DFT results

Co(0001) on BaSO4(001) (baryte structure) by r²SCAN+rVV10 -> equilibrium interface separation deq 2.25 Å
Al(100) on a ZrGe(110) substrate, lattice match 4 by r²SCAN+rVV10 -> work of separation per unit area 2.21 J/m^2, shortest nearest-neighbour distance across the interface 2.58 Å, contact potential across the interface 0.655 eV
1L-MoSe₂/1L-MoSSe by r²SCAN+rVV10 with HSE06 band edges (remark: this method failed a lab check: barrier for holes) -> hole barrier from the bottom layer into the top layer 0.0324 eV
Ca₃Hg (Pnma), (111)-oriented surface by r2SCAN -> surface energy γ 0.58 J/m^2
Ir(001) deposited on quartz-structured GeO₂(0001) by r²SCAN+rVV10 -> equilibrium interface separation deq 3.00 Å
WTeSe on ZrNBr by r²SCAN+rVV10 -> binding energy Eb 15.3 meV/Å^2, interface spacing 3.55 Å, interface dipole 0.0773 eV
Sb(0001)/ZrSe₃ monolayer contact by r²SCAN+rVV10 -> energy per unit area to separate the interface into unrelaxed slabs 0.338 J/m^2, interfacial separation d_int 3.14 Å, WF of the contact 4.42 eV, vacuum level change (sheet-covered minus bare surface) 0.656 eV
Mg(10-10) on an Y₄C₅(100) substrate by r²SCAN+rVV10 -> work of separation per unit area 1.38 J/m^2, shortest nearest-neighbour distance across the interface 2.33 Å, contact potential across the interface 0.166 eV
Ni(111)/GeSe monolayer contact by r²SCAN+rVV10 with HSE06 band edges (remark: the sheet didn't stay whole; this method failed a lab check: a barrier's change between two contacts, against spectra) -> Schottky barrier height for electrons 0.914 eV, Schottky barrier height for holes 0.956 eV
P42/nmc HfO2(100) on P4/nmm SnO(001) by r²SCAN+rVV10 -> work of separation per unit area 0.466 J/m^2, shortest nearest-neighbour distance across the interface 3.19 Å, interface dipole 0.0978 eV
Rh(111) on WO3(010) (monoclinic tungsten trioxide structure) by r²SCAN+rVV10 (remark: this method failed a lab check: a work of adhesion's change between two substrates) -> interface separation energy 0.800 J/m^2, work of adhesion (capped at twice the metal surface energy) 0.801 J/m^2, contact angle 134 °
Fm-3m Au(111) on R-3 CaSnF6(01-12) by r²SCAN+rVV10 (remark: this method failed a lab check: work of separation) -> work of separation per unit area 0.330 J/m^2
fcc Co(100) on a SrO(100) substrate by r²SCAN+rVV10 -> shortest nearest-neighbour distance across the interface 2.41 Å, interface dipole 2.42 eV
amorphous SiO2/HfO2 with an oxide layer of 75% Nd and 25% Nb by r2SCAN (remark: a learned potential made the glass) -> added thickness 2.83 Å, ΔE per cation vs. crystalline oxide -0.428 eV
I41/a SrMoO4(001) on F-43m GaAs(100) by r²SCAN+rVV10 -> work of separation per unit area 0.807 J/m^2, shortest nearest-neighbour distance across the interface 2.08 Å, interface dipole -1.08 eV
interface of Ge with SiGe (Ge fraction 0.25), (110) orientation, at the in-plane lattice constant of Ge by HSE06 with spin–orbit coupling -> electron barrier from the first layer into the second layer -0.305 eV, hole barrier from the first layer into the second layer 0.432 eV, theoretical Eg(first layer) 0.716 eV, theoretical Eg(second layer) 0.843 eV
I4/mcm RbN3(100) on P-3m1 CaZn2P2(10-11) by r²SCAN+rVV10 with HSE06 band edges -> hole barrier from the film into the substrate -3.48 eV, electron barrier from the substrate into the film 0.580 eV
ZrCu₂Al₅ (I4/mmm) by r2SCAN -> theoretical energy gap 0.00 eV
FeCoB₂ (P2₁/m) by r2SCAN -> magnetization M 0.00 μB/atom
Fm-3m InTe(100) on P21/m MoTe2(001) by r²SCAN+rVV10 -> work of separation per unit area 0.354 J/m^2, shortest nearest-neighbour distance across the interface 3.28 Å, contact potential across the interface -0.414 eV
C2/m As2Te3(100) on P63mc ZnO(10-10) by r²SCAN+rVV10 with HSE06 band edges -> hole barrier from the film into the substrate 1.50 eV, electron barrier from the substrate into the film -0.358 eV
Pnma Cr3C2(001) on I-42d AgAlTe2(103) by r²SCAN+rVV10 (remark: this method failed a lab check: work of separation) -> work of separation per unit area 2.02 J/m^2
NbAs(001) on a Pd₇Se₄(010) substrate by r²SCAN+rVV10 -> shortest nearest-neighbour distance across the interface 2.50 Å
1L-MoSTe/1L-Mo₀.₇₅W₀.₂₅S₂ by r²SCAN+rVV10 with HSE06 band edges -> electron barrier from the bottom layer into the top layer 0.771 eV